First-principles data

amorphous indium gallium zinc oxide with an atomic ratio of In:Ga:Zn = 4:1:1, 12 Zn atoms, defect-free, quenched sample 3 by HSE06 on r²SCAN geometries (remark: such values missed their lab check; a learned potential made the glass) => average magnitude of the ⁶⁷Zn quadrupole coupling constant C_Q over all Zn atoms 22.0 MHz, mean absolute value of C_Q (e²qQ/h) for ⁶⁷Zn in the 9 ZnO4 polyhedra 21.0 MHz, mean absolute value of C_Q (e²qQ/h) for ⁶⁷Zn in the 3 ZnO5 polyhedra 25.0 MHz
amorphous indium gallium zinc oxide with an atomic ratio of In:Ga:Zn = 1:1:2, 36 Zn atoms, defect-free, quenched sample 6 by LAK on r²SCAN geometries (remark: such values missed their lab check; a learned potential made the glass) => average magnitude of the ⁶⁷Zn quadrupole coupling constant C_Q over all Zn atoms 21.9 MHz, mean absolute value of C_Q (e²qQ/h) for ⁶⁷Zn in the 29 ZnO4 polyhedra 22.4 MHz, mean absolute value of C_Q (e²qQ/h) for ⁶⁷Zn in the 7 ZnO5 polyhedra 19.8 MHz
amorphous indium gallium zinc oxide with an atomic ratio of In:Ga:Zn = 2:1:3, 36 Zn atoms, defect-free, quenched sample 1 by r²SCAN with semicore states (remark: such values missed their lab check; a learned potential made the glass) => average magnitude of the ⁶⁷Zn quadrupole coupling constant C_Q over all Zn atoms 24.1 MHz, mean absolute value of C_Q (e²qQ/h) for ⁶⁷Zn in the 30 ZnO4 polyhedra 22.4 MHz, mean absolute value of C_Q (e²qQ/h) for ⁶⁷Zn in the 4 ZnO5 polyhedra 22.7 MHz
amorphous InGaZnO4, 24 Zn atoms, defect-free, quenched sample 3 by r2SCAN (remark: such values missed their lab check; a learned potential made the glass) => average magnitude of the ⁶⁷Zn quadrupole coupling constant C_Q over all Zn atoms 21.9 MHz, mean absolute value of C_Q (e²qQ/h) for ⁶⁷Zn in the 14 ZnO4 polyhedra 19.7 MHz, mean absolute value of C_Q (e²qQ/h) for ⁶⁷Zn in the 9 ZnO5 polyhedra 22.1 MHz